Computed values

DFT (r2SCAN) predicts that Y2Ir3AuGa4 (P-4m2, no. 115) has an unscreened free-carrier plasma energy ħω_p of 4.13 eV, a minimum principal-axis bare plasma energy ħω_p,min of 2.96 eV, a lowest-energy plasmon of 14.88 eV, a plasmonic FOM (−Re ε/Im ε) at 633 nm of 0.23, a solar-weighted absorptance of an optically thick sample of 39 % and a luminous transmittance of a 10 nm thick film of 28 %.

DFT (r2SCAN) gives CaRh6Se8 (R-3, no. 148) an unscreened free-carrier plasma energy ħω_p of 1.73 eV, a minimum principal-axis bare plasma energy ħω_p,min of 1.53 eV, a lowest-energy plasmon of 19.71 eV, a solar-weighted absorptance of an optically thick sample of 51 %, a luminous transmittance of a 10 nm thick film of 29 % and a spectral extent of optical hyperbolicity of 0.00 eV.